Computed values

With r2SCAN+rVV10, we obtain for CsSe2 [C2/c] a volume per atom of 35.2 Å^3/atom.